First-principles data

formula  space group  theory  surface energy σ [J m-2]
NaY2Ru (100)  Fm-3m, no. 225  r2SCAN+rVV10  0.7